{"compound": "rock-salt RbF", "space_group": "Fm-3m", "system": "(001) surface, 14.4 Å film", "method": "SCAN", "remark": "doubtful: it includes the strain energy of another functional's geometry", "surface energy [J/m²]": 0.20}
{"compound": "TaMoN2", "space_group": "P-3m1", "system": "v_Mo^× center, relative to the pure elements, supercell of 36 atoms", "method": "DFT (PBE)", "ΔE_f [eV]": 0.91}
{"compound": "ordered InP0.5As0.5(11-20)", "space_group": "P3m1", "system": "thickness t = 10.7 Å", "method": "PBE+D3(BJ)", "ionization potential (IP) [eV]": 5.13}
{"compound": "RuRhAl2", "space_group": "P4/mmm", "method": "PET-MAD-S 1.6 (machine-learned potential)", "elastic-constant Debye temperature T_D [K]": 535.7}
{"compound": "Cd2HgS2Se", "space_group": "P3m1", "system": "neutral Se vacancy, under +1.6% of biaxial strain in the (0001) plane (on the ordered crystal's own axes), 24-atom cell", "method": "DFT (PBE)", "mean outward relaxation of the nearest neighbours around the defect [Å]": -0.161}
{"compound": "ZrTi2Se6", "system": "2D form", "method": "GFN1-xTB (tight binding)", "mean density of states in a window of roughly ±0.4 eV centred on E_F [states/eV per atom]": 0.918, "highest zone-center phonon frequency of the computed cell [cm^-1]": 369.1}
{"compound": "ordered ZnS0.75Se0.25(010)", "space_group": "Cm", "system": "thickness t = 9.6 Å", "method": "PBE0@PBE", "calculated direct gap E_g,dir [eV]": 4.331}
{"compound": "yttrium orthoaluminate (YAlO3)", "space_group": "R-3c", "system": "(11-20) surface plane, thickness t = 7.9 Å", "method": "WC", "remark": "doubtful: it includes the strain energy of another functional's geometry", "surface energy [J/m²]": 1.58}
{"compound": "ThRu2Ge2", "space_group": "I4/mmm", "system": "Ru_Th^× center, 25-atom supercell", "method": "r2SCAN meta-GGA", "mean density of states in a window of roughly ±0.4 eV centred on E_F [states/eV per atom]": 0.468}
{"compound": "Ge2PBr", "space_group": "Pmn21", "system": "sheet, 1 layer", "method": "rev-vdW-DF2", "directionally averaged hole effective mass (harmonic mean) [m0]": 0.529}
{"compound": "ordered WSe1.5Te0.5", "space_group": "Cm", "system": "Ta_W center (site 1 of 3), 1 out of 8", "method": "rVV10", "substitutional energy [eV]": -0.90}
{"compound": "1T-nickel ditelluride(10-10)", "system": "thickness t = 13.3 Å", "method": "DFT (PBE)", "⟨d_NN⟩ [Å]": 2.545, "distance between the top and bottom atomic planes of the slab [Å]": 12.01, "shortest interatomic distance [Å]": 2.524}
{"compound": "ordered NbAs0.5P0.5(010)", "space_group": "Imm2", "system": "thickness t = 3.4 Å", "method": "DFT (PBEsol)", "electron affinity (EA) [eV]": 4.86}
{"compound": "WMoS2Te2", "space_group": "Cm", "system": "sheet, 1 layer", "method": "rev-vdW-DF2", "directionally averaged hole effective mass (harmonic mean) [m0]": 0.579}
{"compound": "TaW2Si6", "space_group": "C2/m", "system": "neutral Si vacancy (next to 5 Si, 3 Ta and 2 W), 27-atom cell, from the pure elements", "method": "r2SCAN meta-GGA", "ΔE_f [eV]": 2.86}
{"compound": "beta-copper(II) pyrophosphate", "space_group": "C2/m", "method": "r2SCAN meta-GGA", "net magnetic moment μ [Bohr magnetons per atom]": 0.18}